Calculated properties

- baddeleyite-type hafnium oxide, Te(O), on the O site with 4 Hf neighbours at a mean 2.20 Å, net spin 0 μB at charge +6 and 1 μB at charge +5: HSE06 hybrid DFT (remark: it has rearranged away from the named sites; one charge is never the lowest (negative U); an unsure charge correction; one vibration describes it poorly; such barriers missed their lab check, and real ones can be far lower) electron capture barrier from Marcus theory (initial charge state +6) 0.83 eV